Calculated properties

Zr₂CuP (Amm2), neutral missing Zr atom (V_Zr) (next to 4 Cu and 3 P), 28-atom supercell by r²SCAN => electronic density of states near the Fermi level (within about 0.4 eV) 0.601 states/eV per atom
Co₅Se₈ (I4̄m2), neutral native Se interstitial (Seᵢ), 26-atom supercell by LDA => electronic density of states near the Fermi level (within about 0.4 eV) 0.649 states/eV per atom
LaAu₂GaSi (P4/nmm), neutral missing Si atom (V_Si), 40-atom supercell by r²SCAN => electronic density of states near the Fermi level (within about 0.4 eV) 0.393 states/eV per atom
Y2Pt3CuGe4 (P-4m2), neutral Ge vacancy (site 1 of 3), 30-atom cell by HSE => electronic density of states near the Fermi level (within about 0.4 eV) 0.347 states/eV per atom
SrFeB (P4/nmm), La-on-Sr substitution (La_Sr), sublattice concentration 1/8 by r²SCAN => electronic density of states near the Fermi level (within about 0.4 eV) 0.546 states/eV per atom, spin polarization ratio near the Fermi energy -37.05 %, total spin magnetic moment of the cell 7.777 Bohr magnetons, maximum spin magnetic moment on a single atom 1.144 Bohr magnetons
Ti₆IrGe₂ (P6̄2m), neutral missing Ti atom (V_Ti) (14-fold site), 27-atom supercell by GGA-PBEsol => electronic density of states near the Fermi level (within about 0.4 eV) 1.036 states/eV per atom
Ga₃AlSb₄ (I222) by r²SCAN => electronic density of states near the Fermi level (within about 0.4 eV) 0.354 states/eV per atom
Ti2Ta2Ru3Cu (R3m), Pt substituting for Cu, 1 in 4 by GGA-PBEsol => electronic density of states near the Fermi level (within about 0.4 eV) 0.819 states/eV per atom